Calculated properties

Calculations on an ordered monolayer of the amine C4H11N (R-NH2 → RNH2*, R = butyl) on clean Pd(111) (5.09 molecules per nm², 1 per cell) with rev-vdW-DF2 (remark: not checked against measurements; r2SCAN+rVV10's magnetism here may be an artefact) yield an energy change per molecule on reaction of the gas with the uncoated surface (negative if energy is released) of -1.10 eV, an areal reaction energy ΔE/A (uncoated surface and gas as reference, ΔE < 0 favorable) of -5.6 eV/nm² and a bare-substrate work function of 5.57 eV.